Simulation summary

In2AuCa6 in #136 by r²SCAN => formation energy per atom -0.53 eV/atom
ScNi31 in I4/mmm by r²SCAN => formation energy per atom -0.02 eV/atom
Sb2Se2S in #166 by r2SCAN+rVV10 => formation energy per atom -0.28 eV/atom
Y2PbTe4 in #10 by r2SCAN+rVV10 => formation energy per atom -1.31 eV/atom
Pd13Ge2 in #2 by r²SCAN => formation energy per atom -0.22 eV/atom
In7GeIrO8 in #216 by r²SCAN => formation energy per atom -1.53 eV/atom
CrGa7Ag8O16 in #166 by HSE06 => formation energy per atom -1.32 eV/atom
Eu2CdTl in Fm-3m by r2SCAN+rVV10 => formation energy per atom -0.49 eV/atom